Calculated properties

Task: estimate the ωB97M-V/SMD//B3LYP-D4 result for the aqueous cleavage of the Si-Br bond of SiH3-Br by water (3 further explicit waters, in pure water, associative path) (remark: this method missed its lab check; rough, as its top isn't a saddle).
Answer: ΔG‡ component at 25 °C from the electronic energy in vacuum -8.7 kJ/mol, continuum solvation component of the Gibbs free energy barrier at 25 °C -3.9 kJ/mol, zero-point correction to the Gibbs free energy barrier at 25 °C 2.9 kJ/mol, thermal contribution to the activation enthalpy (excluding zero-point energy) at 25 °C 5.2 kJ/mol and entropic contribution (−TΔS‡) to the Gibbs free energy of activation at 25 °C 25.8 kJ/mol

Q: What does GGA-PBEsol give for fcc Al Σ5(210)[001] STGB (Pb on a host site at the boundary) (GB coverage of one Pb atom per 0.18 nm², uniaxial strain along the GB normal at 0 K with no lateral strain, 32-site bicrystal supercell, shortest dimension 4.0 Å, 15 Å between GBs, zero strain at the solute-free bicrystal length, positive in tension) (remark: not fully relaxed)?
A: The normal stress at 18.75% strain is 4.3 GPa, the normal stress at 19.5% strain is 4.5 GPa and the normal stress at 21% strain is 4.4 GPa.

Task: estimate the HSE06 on r2SCAN+rVV10 geometries result for Pbcn-phase HfO₂ with In substituting 18.8% of the cations, compensated by O vacancies at 4.69% of O sites (zero stress, one Hf₂₆In₆O₆₁ special quasirandom structure (SQS)) (remark: not checked against measurements).
Answer: HOMO energy relative to the polar Pca2_1 phase, anion-aligned -0.30 eV and E_CBM − E_CBM(polar Pca21 phase), aligned at the anions -0.32 eV

Task: estimate the r2SCAN+rVV10 result for Zn-doped wurtzite BeO with Zn on 4.17% of cation sites (zero stress, single Be₄₆Zn₂O₄₈ SQS, monodomain state) (remark: not checked against measurements).
Answer: piezoelectric charge coefficient (d33) 0.9 pm/V, piezoelectric charge coefficient (d31) -0.5 pm/V, piezoelectric charge coefficient (d15) -0.6 pm/V and thin-film piezoelectric coefficient d33,f along c, substrate-clamped 0.71 pm/V

Q: What does HSE06 hybrid DFT give for cerium at the tantalum position (CeTa) in B-tantala (remark: not checked against measurements)?
A: The highest stable charge state is 1 e and the lowest stable net charge is -2 e.

Q: What does HSE06 on r2SCAN geometries give for a Ga atom (bonded to 4 O; 3.19 Å from the defect) at interstitial H (charge -1; as H on metal; nearest metals Zn at 1.6 Å, Ga at 1.8 Å, In at 3.1 Å, Ga at 3.2 Å and Ga at 3.2 Å) in amorphous oxide with a metal composition of In:Ga:Zn = 1:2:1 (remark: such values missed their lab check; a learned potential made the glass; usually not the lowest form at this charge)?
A: The ⁷¹Ga quadrupolar coupling constant C_Q is -9.9 MHz.

Q: What does r2SCAN-D4//ωB97X-D3(BJ) give for the gas-phase reaction Hf(MeCp)2(CH3)2 + cyclo[NHSiH2NHSiH2] → Hf(cyclo[NSiH2NHSiH2])(MeCp)(CH3)2 + MeCpH (second reactant: a molecular model of a silazane ring of two Si; surface modeled: silicon nitride; MeCpH: 1-methylcyclopentadiene) (remark: not checked against measurements; a structure keeps a stray imaginary mode)?
A: The 298 K activation enthalpy for the singlet channel measured from the separated-reactant asymptote is 105.6 kJ/mol.

Q: What does r2SCAN+rVV10 give for the reaction O-Zr(NMe2)3* + H2O + H2O → O-Zr(NMe2)2(OH)* + HNMe2 + H2O (co-reactant's ligand exchange; following O-H* + Zr(NMe2)4 → O-Zr(NMe2)3* + HNMe2; the grafted Zr is bonded to one O and one OH of the surface) on α-cristobalite SiO₂(101) with 4.9 single Si-OH groups per nm² (1.63 nm² supercell)?
A: The lower bound on the size of the imaginary frequency along the reaction coordinate at the TS is 863 cm⁻¹.